Computed values

At the r²SCAN+rVV10 level, Hg$_2$SbPO$_4$I$_2$ (Pm, No. 6) shows a formation energy of -0.96 eV per atom.
According to r²SCAN+D3(BJ), NiIrSr$_2$ (R3m, No. 160) has a formation energy of -0.17 eV per atom.
According to DFT (PBEsol), WTa$_2$Ge$_2$Si$_4$ (C222, No. 21) has a formation energy of -0.39 eV per atom.
According to MS0, PtHf$_2$Se$_6$ (P-3m1, No. 164) (remark: doubtful: it includes the strain energy of another functional's geometry) has a formation energy of -1.05 eV per atom.
At the r2SCAN meta-GGA level, ZnSrS$_2$O$_8$ (P-3m1, No. 164) shows a formation energy of -1.97 eV per atom.
According to DFT (PBEsol), SnPd$_5$ (C2/m, No. 12) has a formation energy of -0.38 eV per atom.
According to HSE06 hybrid DFT, CsIF$_6$ (R-3m, No. 166) has a formation energy of -1.91 eV per atom.
According to BLYP, RhLaGe (P4/nmm, No. 129) has a formation energy of -0.80 eV per atom.
According to HSE06 hybrid DFT, K$_5$H$_4$F (R-3m, No. 166) has a formation energy of -0.73 eV per atom.
According to AM05, Cs$_5$H$_4$F (R-3m, No. 166) (remark: doubtful: it includes the strain energy of another functional's geometry) has a formation energy of -0.63 eV per atom.
According to r2SCAN meta-GGA, SrNiSO6 (P312) has a formation energy of -1.58 eV per atom.
According to HSE06 hybrid DFT, ordered AlP$_{0.25}$As$_{0.25}$Sb$_{0.5}$ (Cm, No. 8) has a formation energy of -0.42 eV per atom.
According to PET-OMat-S (machine-learned potential), ordered Cd$_{0.8}$Mg$_{0.2}$S (R3m, No. 160) has a formation energy of -0.80 eV per atom.
At the rVV10 level, Hf$_3$S$_5$Se (Cm, No. 8) shows a formation energy of -1.63 eV per atom.
According to MACE-MPA-0 (machine-learned potential), ordered HgGe$_{0.5}$Si$_{0.5}$Sb$_2$ (I-4, No. 82) has a formation energy of 0.12 eV per atom.
At the DFT (PBEsol) level, ordered Mg$_{0.25}$Zn$_{0.75}$ZrBi (I4mm, No. 107) shows a formation energy of -0.33 eV per atom.